We ran r2SCAN+rVV10 on ordered Cd0.5Zn0.5Te (space group I-42d) and found that its electron DOS effective mass is 0.10 m_0, its 300 K effective density of conduction-band states NC is 8.4e+17 per cm³, its energy separation to the next conduction band is 1.10 eV, its hole effective mass is 0.54 m_0, its valence-band density-of-states effective mass is 1.2 m_0 and its effective DOS Nv (T = 300 K) is 3.1e+19 per cm³.
When C11H18N2O3S2 (space group P-1) is calculated with r2SCAN+rVV10, the electron DOS effective mass is 3.4 m_0, the 300 K effective density of conduction-band states NC is 1.5e+20 per cm³, the energy separation to the next conduction band is 0.14 eV, the hole effective mass is 32 m_0, the valence-band density-of-states effective mass is 11 m_0 and the effective DOS Nv (T = 300 K) is 9.6e+20 per cm³.
When NbCr3Ag2S8 (space group P222_1) is calculated with DFT (r2SCAN), the electron DOS effective mass is 1.0 m_0, the 300 K effective density of conduction-band states NC is 2.6e+19 per cm³, the energy distance to the next-lowest conduction band with the same spin orientation is 0.00 eV, the hole effective mass is 0.63 m_0, the valence-band density-of-states effective mass is 0.87 m_0 and the effective DOS Nv (T = 300 K) is 2.1e+19 per cm³.
We ran DFT (r2SCAN) on cubic YHO (space group F-43m) and found that its electron DOS effective mass is 2.5 m_0, its 300 K effective density of conduction-band states NC is 9.9e+19 per cm³, its energy separation to the next conduction band is 2.56 eV, its hole effective mass is 1.6 m_0, its valence-band density-of-states effective mass is 7.6 m_0 and its effective DOS Nv (T = 300 K) is 5.3e+20 per cm³.
We ran r2SCAN+rVV10 on C18H12 (space group C2/c) and found that its electron DOS effective mass is 1.7 m_0, its 300 K effective density of conduction-band states NC is 5.7e+19 per cm³, its energy separation to the next conduction band is 0.08 eV, its hole effective mass is 2.5 m_0, its valence-band density-of-states effective mass is 2.2 m_0 and its effective DOS Nv (T = 300 K) is 8.4e+19 per cm³.
When HgSrF6 (space group R-3m) is calculated with DFT (r2SCAN), the electron DOS effective mass is 14 m_0, the 300 K effective density of conduction-band states NC is 1.3e+21 per cm³, the energy distance to the next-lowest conduction band with the same spin orientation is 0.00 eV, the hole effective mass is 1.7 m_0, the valence-band density-of-states effective mass is 11 m_0 and the effective DOS Nv (T = 300 K) is 9.5e+20 per cm³.
When K2Cr2USe6 (space group C2/m) is calculated with r2SCAN+rVV10, the electron DOS effective mass is 1.4 m_0, the 300 K effective density of conduction-band states NC is 4.3e+19 per cm³, the energy distance to the next-lowest conduction band with the same spin orientation is 0.44 eV, the energy of the opposite-spin conduction band minimum above the CBM is 1.11 eV, the hole effective mass is 5.5 m_0 and the valence-band density-of-states effective mass is 5.5 m_0.
We ran r2SCAN+U on Na3CoCr3O8 (space group R-3m) and found that its electron DOS effective mass is 2.5 m_0, its 300 K effective density of conduction-band states NC is 9.9e+19 per cm³, its energy distance to the next-lowest conduction band with the same spin orientation is 0.18 eV, its hole effective mass is 4.5 m_0, its valence-band density-of-states effective mass is 5.1 m_0 and its effective DOS Nv (T = 300 K) is 2.9e+20 per cm³.